Calculated properties

Ni5CuAl4 in P4/mmm | PET-OMat-S (machine-learned potential) | lowest optical phonon frequency at Γ (imaginary shown as negative): 92.50 cm^-1
NaScTe2 in R-3m, no. 166 | PBEsol | lowest optical phonon frequency at Γ (imaginary shown as negative): 92.66 cm^-1
zinc metasilicate in R32, no. 155 | PBEsol | lowest optical phonon frequency at Γ (imaginary shown as negative): 87.37 cm^-1 | average electronic part of the relative permittivity: 3.901 | static refractive index n(0) averaged over directions: 1.975 | birefringence (n_e − n_o): -0.052; vs lab value: ZnSiO3 (amorphous): refractive index = 1.65 (at 589 nm)
RePd2Co in I4/mmm, no. 139 | PBEsol | lowest optical phonon frequency at Γ (imaginary shown as negative): 30.95 cm^-1
AuRhO2 in R-3m, no. 166 | SevenNet-l3i5 (machine-learned potential) | lowest optical phonon frequency at Γ (imaginary shown as negative): 95.04 cm^-1
WCuAl in Imma, no. 74 | PBEsol | lowest optical phonon frequency at Γ (imaginary shown as negative): 109.9 cm^-1
Ba2Cu2Cd2S5 in C2/m, no. 12 | SevenNet-0 (machine-learned potential) | lowest optical phonon frequency at Γ (imaginary shown as negative): 27.95 cm^-1
Cu4NpO5 in I4/m, no. 87 | PBEsol | lowest optical phonon frequency at Γ (imaginary shown as negative): -26.71 cm^-1
6H-Ba4Ta2O9 in P63/m, no. 176, ε = +2.4% along [1-100], all other strain components zero | r²SCAN | lowest optical phonon frequency at Γ (imaginary shown as negative): 36.71 cm^-1 | average electronic part of the relative permittivity: 3.603 | static refractive index n(0) averaged over directions: 1.898
HgCdSTe in R3m, +2% biaxial strain in the (0001) plane | Stillinger-Weber (force field) | lowest optical phonon frequency at Γ (imaginary shown as negative): 55.33 cm^-1
Pt12CuNi2 in I4/m, no. 87 | EAM (force field) | lowest optical phonon frequency at Γ (imaginary shown as negative): 82.81 cm^-1
ScIrNiGa in P63mc, no. 186 | PET-OMat-S (machine-learned potential) | lowest optical phonon frequency at Γ (imaginary shown as negative): 65.07 cm^-1